Simulation summary

compound	space group	functional	remark	result
BaTi2PdAs4	P-1	r2SCAN+rVV10	-	ρ 6.26 g/cm³; ΔE vs. competing phases 48 meV atom⁻¹; E_coh 4.56 eV atom⁻¹; electronic density of states at the Fermi level N(E_F) 0.36 per eV per atom
Ti2Nb7S14	Cmcm	DFT (r2SCAN)	the magnetic order is undecided	total magnetic moment per atom 0.07 μB per atom